{"formula": "CuAl3P2Se2", "sg": "No. 115", "case": "(001) slab, a half-occupied layer of Cu termination above Se", "xc": "r2SCAN meta-GGA", "outer atoms move out from slab middle (Cu) [Å]": -1.21}
{"formula": "Ba2RuF8", "sg": "C2/m", "case": "(010) surface, ending in 2 F over Ba2RuF4", "xc": "r2SCAN meta-GGA", "outer atoms move out from slab middle (F) [Å]": -0.13}
{"formula": "Bi8Se3", "sg": "No. 166", "case": "(10-11) slab, Se termination above Bi, Bi and Bi", "xc": "r2SCAN+rVV10", "outer atoms move out from slab middle (Se) [Å]": -0.39}
{"formula": "orthorhombic CsCaI3", "sg": "Pnma", "case": "(010) surface, ending in half a plane of CsI over I", "xc": "r2SCAN+rVV10", "outer atoms move out from slab middle (Cs) [Å]": -0.25, "outer atoms move out from slab middle (I) [Å]": 0.10}
{"formula": "Sc2Nb", "sg": "No. 12", "case": "(100) slab, Sc termination above ScNb", "xc": "r2SCAN meta-GGA", "outer atoms move out from slab middle (Sc) [Å]": 0.02}
{"formula": "ZnIn2SnAs4", "sg": "I-42m", "case": "(001) surface, ending in half a plane of In over 2 As", "xc": "r2SCAN+rVV10", "outer atoms move out from slab middle (In) [Å]": -1.19}
{"formula": "Nb3AsTe3", "sg": "No. 176", "case": "(0001) slab, Nb3AsTe3 termination above Nb3AsTe3", "xc": "r2SCAN meta-GGA", "outer atoms move out from slab middle (Nb) [Å]": -0.34, "outer atoms move out from slab middle (As) [Å]": 0.00, "outer atoms move out from slab middle (Te) [Å]": 0.60}
{"formula": "SrMg2Pt", "sg": "Cmcm", "case": "(001) surface, ending in Mg over SrPt", "xc": "r2SCAN meta-GGA", "outer atoms move out from slab middle (Mg) [Å]": -0.10}
{"formula": "Y3Pd", "sg": "No. 62", "case": "(100) slab, Y termination above Pd", "xc": "r2SCAN meta-GGA", "outer atoms move out from slab middle (Y) [Å]": -0.23}
{"formula": "YbHCl", "sg": "No. 129", "case": "(103) slab, YbCl termination above H", "xc": "r2SCAN meta-GGA", "outer atoms move out from slab middle (Cl) [Å]": 0.07, "outer atoms move out from slab middle (Yb) [Å]": -0.40}
{"formula": "Fe2Al", "sg": "No. 164", "case": "(01-11) slab, Fe termination above Al", "xc": "r2SCAN meta-GGA", "outer atoms move out from slab middle (Fe) [Å]": -0.12}
{"formula": "AuRhS2", "sg": "No. 166", "case": "(01-12) slab, S termination above AuRh", "xc": "r2SCAN meta-GGA", "outer atoms move out from slab middle (S) [Å]": -0.12}